* elementary step MoOBr3* + * → MoOBr2* + Br* on Mo(111): harmonic transition-state theory on r2SCAN+rVV10//rev-vdW-DF2 (remark: the same calculation in rev-vdW-DF2 missed its lab check on barriers) log10 of the forward rate constant in s⁻¹ at 200 °C 12.2, log10 of the forward rate constant in s⁻¹ at 300 °C 12.2, log10 of the forward rate constant in s⁻¹ at 400 °C 12.2, log10(k_rev/s⁻¹) at 300 °C, per site at unit coverages -4.6
* cyclo[C(CHCH)CCHCHCHCH](ads) + O(ads) → cyclo[C(CCH)CCHCHCHCH](ads) + OH(ads) on Ru(10-15): harmonic transition-state theory on optB88-vdW//rev-vdW-DF2 (remark: the same calculation in rev-vdW-DF2 missed its lab check on barriers) log10(k_f/s⁻¹) at 200 °C, per site at unit coverages -0.8, log10(k_f/s⁻¹) at 300 °C, per site at unit coverages 1.7, log10(k_f/s⁻¹) at 400 °C, per site at unit coverages 3.4, log10(k_rev/s⁻¹) at 300 °C, per site at unit coverages 1.2